First-principles data

compound, space group, system, functional, remark, step energy per repeat unit along the edge [meV], step line energy [meV/Å]
rhodium metal, Fm3̄m, "[001]-oriented step edge on the (110) face, no reconstruction, monolayer-high, from the (650) vicinal surface with 14.7 Å wide terraces", RPBE on rescaled PBEsol geometries, the same calculation in r2SCAN+rVV10 missed its lab check; not converged with the slab's thickness or the k-mesh, 237, 61.6
platinum, Fm3̄m, "{100}-microfaceted close-packed step (A step) on the (111) surface, no reconstruction, monolayer-high, from the (112) vicinal surface with 6.4 Å wide terraces", DFT-PBEsol, the same calculation in r2SCAN+rVV10 missed its lab check, 402, 145.1
Ni, Fm-3m, "step along [010] on the (100) surface, unreconstructed, one layer high, from the vicinal (501) surface with terraces 8.7 Å wide", DFT-PBEsol, the same calculation in r2SCAN+rVV10 missed its lab check, 402, 116.2
nickel disilicide, -, "non-close-packed step running along [112̄] on the (111) surface, C1 (fluorite) structure, non-reconstructed stepped (375) surface, whole Si-Ni-Si sandwich outermost, stoichiometric one-layer steps between 9.5 Å terraces, energetically second most favourable edge in PBEsol halfway between the chemical potential limits, edge coordination down to 5 at Si", DFT-PBEsol, the same calculation in r2SCAN+rVV10 missed its lab check, 1200, 181.7